Simulation summary

With DFT (PBEsol), we obtain for Ni randomly substituted for Cu in cubic Cu (space group Fm-3m) (defect-to-lattice-site ratio 5.8:100) a d_min(Ni–Ni) of 2.46 Å, a d_min(Ni–Cu) of 2.48 Å and a d_min(Cu–Cu) of 2.48 Å.